DFT results

Hf$_{0.5}$Zr$_{0.5}$O$_{2}$:Sc (Pca2₁, 6.25% cation-site substitution, 1.56% of O sites vacant for charge balance) (coherently strained (001) film, -3% biaxial, disorder represented by one Hf$_{15}$Zr$_{15}$Sc$_{2}$O$_{63}$ quasirandom cell, single ferroelectric domain, 1-axis long, 3-axis parallel to the fluorite-referenced polarization) was studied in r²SCAN+rVV10 (remark: not checked against measurements), where its piezoelectric constant e31 equals -0.30 C/m², its piezoelectric constant e32 equals -1.79 C/m², its piezoelectric constant e15 equals 0.07 C/m² and its piezoelectric constant e24 equals 0.89 C/m².